When Ca2CrO3Br (P4/nmm, no. 129) is calculated with LDA (remark: not the ground state; doubtful: the gap is so narrow that the bands may be crossed or inverted), the computed E_gap is 0.0 eV. In experiments on CoFe (wairauite, Pm-3m), the density is 8.2 g/cm³. We ran PBEsol on CoFe (C2/m, no. 12) and found that its lattice parameter a is 8.829 angstrom, its length of lattice vector b is 2.436 angstrom, its lattice constant c is 4.221 angstrom, its ρ is 9.546 g/cc, its average nearest-neighbor distance ⟨dNN⟩ is 2.388 angstrom and its angle β between the conventional lattice vectors a and c is 118.4 °.